Calculations on BaPbSn₂O₆ (Amm2) with DFT-PBE yield a CBM effective mass of 0.39 m_0.